Within r²SCAN on HSE06 geometries, a vacancy of Mg in MgO (Fm-3m) (charge +2, spin 2, about D4h symmetry, nucleus: Mg with 6 O at 2.06 to 2.11 Å, 4.74 Å from the atom with the most spin, mean of 2 alike) (remark: HSE06, which gave the structure, may spread the hole too far; the isotropic part lacks core polarization) is found to have a ²⁵Mg Fermi contact term a_iso of 0.45 MHz and a ²⁵Mg axial hyperfine parameter b (A∥ = a + 2b) of -0.11 MHz.